DFT results

Calculations on the (0 1 0) surface plane of Na2ZrSe3 (sodium zirconium selenide) (C2/m, #12) (12.0 Å film) with r²SCAN yield an ionization potential of 5.94 eV.
Calculations on ZrTi2Ir intermetallic (Ama2, #40) with PET-OMat-S (machine-learned potential) yield a formation energy per atom of -0.52 eV per atom.
With GGA-PBEsol, we obtain for HPN2(1 0 0) (P212121, #19) (7.0 Å film) an ionization potential of 5.80 eV.
Calculations on the (001) surface of MgGaAs (C2) (22.5 Å film) with rVV10 yield an electron work function of 3.54 eV.
With PET-OMat-S (machine-learned potential), we obtain for Mn2Pd3Ag4Au2 intermetallic (C2/m, #12) a formation energy per atom of -0.12 eV per atom.
Calculations on Sc5Ga3N8 (P2/m) with r²SCAN yield a cell length a of 5.354 Å, a lattice constant b of 6.251 Å and a cell length c of 5.416 Å.
With r²SCAN, we obtain for Ti2RhPtCuAgAl2 (I-4, #82) an electronic DOS in a window of about ±0.4 eV centered on the Fermi energy of 0.537 states/eV per atom and a ΔE_mix vs. P-4m2 Ti2RhPtCu2Al2 and P-4m2 Ti2RhPtAg2Al2 of 2.665 meV per atom.
Calculations on a neutral Mg vacancy in MgY2ScC (P4/mmm) (40-atom cell) with r²SCAN yield a mean radial displacement of the defect's first coordination shell (positive outward) of 0.050 Å and a maximum atomic displacement in the host lattice of 0.119 Å.